Ga4Al2P3Sb2As in R3
functional: r2SCAN
hole mass (harmonic mean over directions): 0.198 m_e

InBiS in C2/m, No. 12
functional: r²SCAN+D3(BJ)+SOC
remark: doubtful: the gap is so narrow that the bands may be inverted
hole mass (harmonic mean over directions): 0.121 m_e

ZnCd4S2Te3 in Cm
functional: PBEsol
remark: doubtful: the gap is so narrow that the bands may be inverted
hole mass (harmonic mean over directions): 0.407 m_e

ZnGeSbP in I212121
functional: r2SCAN
hole mass (harmonic mean over directions): 0.100 m_e
shear modulus (Hill average): 40.00 GPa
Young's modulus (Hill average): 99.54 GPa
energy of mixing from ZnGeP2 and ZnGeSb2 in the I-42d structure: 69.98 meV/atom
Poisson's ratio (Hill average): 0.244
longitudinal speed of sound in a polycrystal: 4.841 km/s

Ba2PdPtS12 in P-1, No. 2
functional: r²SCAN-L
hole mass (harmonic mean over directions): 1.202 m_e

NaSr3Sb2H in Immm, No. 71
functional: BEEF-vdW
hole mass (harmonic mean over directions): 0.291 m_e

Zr2Sn3S7Se3 in Cm
functional: rVV10
hole mass (harmonic mean over directions): 0.720 m_e
shear modulus (Hill average): 18.56 GPa
Young's modulus (Hill average): 47.18 GPa
Poisson's ratio (Hill average): 0.271

Tl2PdClBr3 in Amm2, No. 38
functional: mBEEF
hole mass (harmonic mean over directions): 0.666 m_e

LaPtI in P-3m1
functional: LDA (VWN)
hole mass (harmonic mean over directions): 0.699 m_e

CaMg2PBi in P3m1, No. 156
functional: r2SCAN
hole mass (harmonic mean over directions): 0.247 m_e

MgPb3S2Se2 in R3m, No. 160
functional: r2SCAN
hole mass (harmonic mean over directions): 0.183 m_e

Ge3S2I2 in C2/m, No. 12, free-standing 2D crystal, 1-layer-thick film
functional: rVV10
remark: doubtful
hole mass (harmonic mean over directions): 0.173 m_e

ordered WS1.5Te0.5 in C2/m, No. 12, free-standing 2D crystal, 4 monolayers
functional: rVV10
hole mass (harmonic mean over directions): 0.648 m_e

gray As, free-standing 2D crystal, 2 monolayers
functional: rVV10
hole mass (harmonic mean over directions): 0.699 m_e

Ag3Al2GaS6 in P31m, No. 157
functional: r2SCAN
remark: doubtful
hole mass (harmonic mean over directions): 0.668 m_e

HfSi6C7 in Imm2, No. 44
functional: PBEsol
hole mass (harmonic mean over directions): 0.700 m_e

Co3RhAs4P4 in P1
functional: r2SCAN
hole mass (harmonic mean over directions): 0.319 m_e
median energy of the optical transitions: 2.967 eV
energy of mixing from RhAsP and CoAsP in the P21/c structure: 16.15 meV/atom

ordered AgAl0.25Ga0.75Se2 in P1, No. 1
functional: r²SCAN+SOC
hole mass (harmonic mean over directions): 0.305 m_e

ZrW2O8 in P-3m1, No. 164
functional: r²SCAN+D3(BJ)
remark: doubtful: it relaxed to a cell whose proportions differ from the given one's by over 8%
hole mass (harmonic mean over directions): 3.061 m_e
elastic constant C11: 100.4 GPa
elastic constant C12: 97.65 GPa
elastic constant C13: 26.88 GPa
elastic constant C33: 12.97 GPa
elastic constant C44: -1.38 GPa

MgSnSi2O6 in R3, sheet, 1 layer
functional: r²SCAN+rVV10
remark: doubtful
hole mass (harmonic mean over directions): 7.229 m_e

Rb2CaZn2SeS3 in Cm
functional: PBEsol
remark: doubtful
hole mass (harmonic mean over directions): 0.659 m_e

YScTa2O8 in P2
functional: r2SCAN
remark: doubtful
hole mass (harmonic mean over directions): 2.807 m_e

InGa2Te2Se in Cm, No. 8, free-standing 2D crystal, 1-layer-thick film
functional: optB88-vdW
hole mass (harmonic mean over directions): 0.461 m_e

Al2Ga4AsP5 in P1, No. 1
functional: r2SCAN
hole mass (harmonic mean over directions): 0.323 m_e
median energy of the optical transitions: 4.903 eV
energy of mixing from Ga6AsP5 and Al6AsP5 in the R3 structure: 1.990 meV/atom